r2SCAN predicts that a Ga atom (neighbours O at 1.83, 1.85 and 1.93 Å; H at 1.57 Å; nearest metal Ga at 2.99 Å; 1.57 Å from the defect) at an O vacancy holding two H (charge 0; as two H on metals; the missing O was bonded to 2 Ga and 1 Zn; nearest metals Zn at 1.7 Å, Ga at 2.0 Å, Ga at 2.7 Å, Zn at 2.8 Å and Zn at 3.5 Å) in underdense amorphous InGaZnO₄ of density 5.24 g/cm³ (remark: not checked against measurements; a learned potential made the glass; includes a lasting rearrangement of the glass; with the core hole its sign may differ) has an initial-state Ga 1s core-level binding energy shift relative to the Ga average in the defect-free film of 0.36 eV and a Ga 1s BE shift (initial state only, same atom, defective minus pristine) of 0.29 eV. r²SCAN+rVV10//rev-vdW-DF2 gives breakdown of CCHCHCHCC already adsorbed on iridium (211) into CCHCHCHC* and adsorbed C (remark: the same calculation in rev-vdW-DF2 missed its lab check) a forward activation barrier from the adsorbed reactant of 1.05 eV. binary-encounter-Bethe (BEB) theory on Hartree-Fock orbitals with an ωB97M-V threshold predicts that gaseous nPrCHO (name: butanal) (remark: not checked against measurements) has a Maxwellian electron-impact ionization rate coefficient at T_e = 2 eV of 1.5e-16 m³/s, a Maxwellian electron-impact ionization rate coefficient at T_e = 3 eV of 1.4e-15 m³/s, a Maxwellian electron-impact ionization rate coefficient at T_e = 5 eV of 1.1e-14 m³/s and a Maxwellian electron-impact ionization rate coefficient at T_e = 10 eV of 6.5e-14 m³/s. RPBE on r²SCAN geometries gives Ni impurity in orthorhombic molybdenum mononitride in #62 (rich limits from the elemental reference phases or the onset of spontaneous vacancy formation, neglecting secondary compound phases) (remark: not checked against measurements; the perfect host can distort, which makes this less sure; this route is in doubt) an equilibrium activation energy for diffusion by the interstitial mechanism, relative to its most stable site (Mo-rich limit) of 4.96 eV and an equilibrium activation energy for diffusion by the interstitial mechanism, relative to its most stable site (N-rich limit) of 5.40 eV. ωB97X-D3(BJ) gives gaseous InMe(OH2)⁻ (doublet, in loosely held pieces, anion of: aqua(methyl)indium) a net Hirshfeld charge on the In atom of -0.43 e and a Hirshfeld spin population on the In atom of 0.88. rev-vdW-DF2 on r²SCAN+rVV10 geometries predicts that one NO molecule in SiO₂ (amorphous) (remark: not checked against measurements; a learned potential made the glass; the search can miss sites where the gas takes an electron or reacts) has an incorporation energy at the lowest-energy site (relative to the isolated gas species, negative if bound, median of 5 supercells) of -0.29 eV. r²SCAN-D4/SMD//B3LYP-D4 predicts that the H₂SO₄-promoted aqueous-phase hydrolysis of the Si-O linkage in the Si(OSiH₃)(OH)₂-OSiH₃ cluster representing SiO₂ (3 additional explicit water molecules, 1 M preassociated etchant, associative pathway) (remark: this method missed its lab check) has a Gibbs free energy of the reactant complex relative to the separated reactants at 25 °C of 13.2 kJ mol⁻¹, a Gibbs energy of activation Δ‡G for TS1 measured from the isolated reactants (formation of the Si-O bond, 25 °C) of 68.5 kJ mol⁻¹, a ΔG(INT1, adduct) at 25 °C relative to separated reactants of 62.1 kJ mol⁻¹, a G(TS2, 2 H transfers) − G(separated reactants) at 25 °C of 67.1 kJ mol⁻¹, a ΔG of the second intermediate vs. separated reactants (adduct, 25 °C) of 69.2 kJ mol⁻¹ and a TS3 free energy vs. free reactants (H transfer with Si-O bond rupture, 25 °C) of 70.3 kJ mol⁻¹. LDA predicts that HfO₂ in the polar orthorhombic Pca2_1 structure with Zr replacing 75% of the cations, the dopants filling adjacent (001) cation planes of the polar phase in turn (mechanically free, Zr₂₄Hf₈O₆₄ cell, monodomain, long axis as 1, polarization as 3, sign of P taken from the fluorite reference) (remark: not checked against measurements) has a stiffness tensor element c11 of 412 GPa, a stiffness tensor element c22 of 401 GPa, a stiffness tensor element c33 of 381 GPa, a stiffness tensor element c23 of 135 GPa, a stiffness tensor element c13 of 131 GPa and a stiffness tensor element c12 of 169 GPa. r²SCAN+rVV10 gives a free-standing (011) film of 8 cation layers cut from polar orthorhombic (Pca21) HfO2 (polar axis c, with 1 × (O replaced by NH) on each face per 37 Å² cell) (remark: not checked against measurements; includes the effect of the field from its faces' net charge; it may have no barrier to the lower form; rough, as the bare film leaves this phase; only metastable) a reaction energy relative to the bare film per O replaced by NH, with NH₃ consumed and H₂O released (negative if favorable) of 1.884 eV. r2SCAN gives an O atom (bonded to 2 In and 1 Ga; 2.75 Å from the defect) at interstitial H (charge -1; as H on metal; nearest metals In at 1.7 Å, In at 3.1 Å, In at 3.2 Å, Ga at 3.4 Å and Ga at 3.5 Å) in a-InGaZnO (In:Ga:Zn = 2:2:1) (remark: not checked against measurements; a learned potential made the glass; usually not the lowest form at this charge; includes a lasting rearrangement of the glass; without the cell's charged background, about 0.2 eV higher per unit of positive charge; with the core hole its sign may differ) an initial-state O 1s core-level binding energy shift relative to the O average in the defect-free film of 0.54 eV and an O 1s BE shift (initial state only, same atom, defective minus pristine) of 0.26 eV. HSE06 predicts that a nitrogen substitutional on arsenic in c-boron arsenide (remark: a charge may not be stable) has an E(0/−) - E_VBM of 1.77 eV and an E_CBM - E(0/−) of 0.06 eV. r2SCAN gives tantalum hopping between interstitial positions in cubic hafnium nitride in #225 a QTAIM (Bader) net atomic charge of Ta at the saddle point of 0.96 e, a local magnetic moment on Ta in the transition state of 0.0 μ_B, a relaxation volume ΔV_rel at the transition state of 29.0 Å^3, a d_min(Ta-N) at the TS of 1.88 angstrom and a d_min(Ta-Hf) at the TS of 2.38 angstrom.